{"compound": "tetragonal FePd", "space_group": "I4_1/amd, #141", "system": "+1% biaxial strain parallel to (001), zero out-of-plane strain", "method": "DFT-r2SCAN", "mean nearest-neighbor separation [Å]": 2.685, "shortest Fe–X distance (X in the first shell) [Å]": 2.685, "maximum first-shell bond length around iron [Å]": 2.719}